First-principles data

Crystal  Theory  Remark  VFE of Cu [eV]  Formation energy of the Cu self-interstitial atom (SIA) [eV]
Cu self-diffusion along the Σ5 (001) twist grain boundary in fcc Cu  GGA-PBEsol  the same calculation in r2SCAN missed its lab check  0.67  0.71